First-principles data

Compound	Symmetry	System	Functional	⁶⁹Ga quadrupole coupling constant [MHz]	Voronoi spin population of the atom [electrons]
monoclinic Ga2O3	-	Ca–Zn complex (Ca_Ga–Zn_Ga), charge -1, spin 1/2, on the Ga site with 4 O at a mean 1.84 Å and the Ga site with 6 O at a mean 2.00 Å, about C1 symmetry, nucleus: Ga with 4 O at 1.81 to 1.86 Å, 1.86 Å from the atom with the most spin	PBEsol on HSE06 geometries	24.3	-0.003
wurtzite GaN	P6_3mc, #186	Li–Si complex (Li_Ga–Si_Ga), charge +1, spin 1, about C1 symmetry, nucleus: Ga with 4 N at 1.92 to 1.98 Å, 1.94 Å from the atom with the most spin	DD-PBE0 on HSE06 geometries	-14.7	-0.005